First-principles data

KLi₂AsS₄ in #121 by r²SCANh => theoretical band-gap energy 2.9 eV
1T-PdS₂ by vdW-DF2 => minimum optical phonon frequency ω_min at the Γ point (imaginary modes negative) 221.0 cm-1
Rb₂MgSiSe₄ in #121 by hybrid DFT (HSE06) => theoretical E_g^dir 3.808 eV
BaSrLi₄ in #71 by MACE-MPA-0 (machine-learned potential) (remark: without LO-TO splitting) => top zone-centre optical mode 291 cm-1
Sc₃LiIn₃Si₂ in #189, on the lattice of Sc3CuIn3Si2 by hybrid DFT (HSE06) => mean density of states in a window of roughly ±0.2 eV centred on E_F 0.345 states/eV per atom
HfS in #216 by DFT (r2SCAN) => density 7.744 g cm⁻³, avg. NN distance r_NN 2.448 Å, a-axis length 5.652 Å, shortest Hf nearest-neighbor distance 2.448 Å
NbTa₂C₂ in #166, on the lattice of NbV2C2 by DFT-PBEsol => ab-plane electron-phonon resistivity at room temperature 13.37 uOhm cm, phonon-limited resistivity along the c axis at room temperature 7.224 uOhm cm, EPC constant λ 0.349, conduction-electron mean free path at room temperature 12.53 nm
Na₃TeF in #221, +3.6% uniaxial strain along [111], other dimensions held by DFT (r2SCAN) => avg. NN distance r_NN 2.550 Å, minimum first-shell distance around F 2.362 Å, maximum first-shell F–neighbour separation r_max 2.362 Å
BaScF₅ in #123 by PET-MAD-S 1.6 (machine-learned potential) => compression modulus 103 GPa
RbKLiTiOF₅ in #44 by DFT-PBEsol => ε_s 12
In₃Ga₄As₇ in #160 by hybrid DFT (HSE06) => theoretical band-gap energy 0.5 eV
Ga₅NP₄ in #160 by DFT (r2SCAN) => theoretical band-gap energy 0.0 eV
Ta3MoAl2C2 in P3m1 by DFT-PBEsol => mean atomic volume 14 Å³/atom
TaNbN₂ in #25 by DFT (r2SCAN) => minimum optical phonon frequency ω_min at the Γ point (imaginary modes negative) 124.9 cm-1
Ca₄Fe in #221 by HISS (remark: doubtful: the run may have ended in a false, metastable or unconverged electronic or spin state) => mean density of states in a window of roughly ±0.2 eV centred on E_F 0.665 states/eV per atom, spin polarization ratio near the Fermi energy -6.18 %, stiffness matrix element C11 26.36 GPa, stiffness matrix element C12 69.92 GPa, stiffness matrix element C44 4.35 GPa, largest atomic spin magnetic moment 3.014 μ_B
CuCrO₂ in #63, +1.5% uniaxial strain along [100] by PET-OMat-S (machine-learned potential) => maximum zone-centre vibrational frequency of the computational cell 717.4 cm-1